Simulation summary

We ran GGA-PBEsol on Cd2 Hg1 Se1 Te2(010) (space group Cm) (9.0 Å film) and found that its VBM depth below vacuum is 5.26 eV.